Simulation summary

We ran DFT-PBEsol on tetragonal AgNi in P4/mmm, no. 123 (+2.4% [001] uniaxial strain) and found that its density of electronic states g(E) within roughly 0.2 eV on either side of the Fermi level is 1.444 states/eV per atom, its mean Fermi velocity ⟨vF⟩ is 2.568 10⁵ m/s, its spin polarization ratio near the Fermi energy is -52.94 %, its largest single-site spin moment (m_max) is 0.273 Bohr magnetons, its strain energy per atom is 1.759 meV atom⁻¹ and its uniaxial tensile stress (negative in compression) is 1.888 GPa.

When orthorhombic Ba3ZrTi2O9 in Cmm2, no. 35 is calculated with DFT-PBEsol, the mean atomic volume is 13.4 Å3/atom.

We ran r2SCAN+rVV10 on rock-salt AgCl in Fm-3m and found that its hole effective mass (harmonic mean over directions) is 0.686 m₀.

When RbNaH2O2 in Pm (-2% uniaxial strain along [001]) is calculated with DFT-PBEsol, the computed E_gap is 2.58 eV.

When tetragonal WAl3 in I4/mmm, no. 139 is calculated with DFT-PBEsol (remark: without LO-TO splitting), the top zone-centre optical mode is 373 1/cm.

When monoclinic Cd4SeTe3 in Cm, no. 8 is calculated with DFT-r2SCAN, the shortest interatomic distance involving Cd is 2.688 Å.

We ran HSE06@PBE on rhombohedral BaZnF2Cl2 in R-3m, no. 166 and found that its computed Eg^dir is 5.422 eV.

When tetragonal Ca2ZrPbO6 in P4/mmm, no. 123 is calculated with TPSS, the me* is 0.23 m₀.

As measured, unstrained ZnSiO3 (amorphous) has a density of 3.86 g/cm³ (glass). When monoclinic zinc metasilicate in Cm, no. 8 (-2% [001] uniaxial strain) is calculated with DFT-PBEsol, the lattice parameter a is 12.21 Å, the b is 2.795 Å, the c-axis length is 6.072 Å, the crystallographic density Dx is 4.712 g/cc, the average nearest-neighbor distance ⟨dNN⟩ is 1.739 Å and the minimum first-shell distance around Si is 1.618 Å.

We ran DFT-PBE on orthorhombic Zr3GeO8 in Immm, no. 71 (+1% [010] uniaxial strain) and found that its strain energy per atom is 1.191 meV atom⁻¹ and its uniaxial tensile stress (negative in compression) is 3.437 GPa.

We ran DFT-PBEsol on TaW2Mo2C5 in P-6m2 and found that its longitudinal sound velocity vl (polycrystalline) is 7.375 km s⁻¹, its polycrystalline transverse sound velocity is 4.352 km s⁻¹ and its Debye temperature ΘD from the average sound velocity is 657.2 K.

We ran DFT-PBE on rhombohedral IrCoSi4 in R-3m, no. 166 (under an applied pressure of 16 GPa) and found that its density of electronic states g(E) within roughly 0.4 eV on either side of the Fermi level is 0.310 states/eV per atom.

We ran PET-OMat-S (machine-learned potential) on trigonal SnSi3C4 in P3m1, no. 156 and found that its elastic constant C44 is 122.7 GPa.

When trigonal B3NP2 in P3m1, no. 156 (+1.5% [11-20] uniaxial strain, lateral dimensions fixed) is calculated with HSE06@PBE, the computed Eg^dir is 1.283 eV.

When Co2HfGa2 in I4/mmm (on the lattice of Co2HfSi2) is calculated with TPSS, the density of electronic states g(E) within roughly 0.2 eV on either side of the Fermi level is 0.516 states/eV per atom.

As measured, GeO2 (P42/mnm) has a formation enthalpy of -580 kJ/mol (α, tetragonal). When rutile germanium oxide is calculated with DFT (LDA), the E_f is -2.04 eV/atom.